At the PET-MAD-S 1.6 (machine-learned potential) level, Nb2MoN3 (Cmcm) shows a ΔH_f of -0.98 eV atom⁻¹. At the DFT-LDA level, CaF2-type cobalt disilicide(111) surface (18.4-Å-thick slab) (remark: doubtful: it includes the strain energy of another functional's geometry) shows a surface energy γ of 1.82 J/m2.